DFT results

One CH4 molecule in non-crystalline GeSe$_2$ was studied in rev-vdW-DF2 on r²SCAN+rVV10 geometries (remark: not checked against measurements; a learned potential made the glass; in some cells the gas only turns or shifts at the saddle, or the barrier is only a lower bound for its path, or a lower path may be missing, or counted from a lower form of the glass), where its median migration energy E$_m$ of 5 model cells (deepest site to the peak of the lowest-barrier path across the glass) equals 1.08 eV.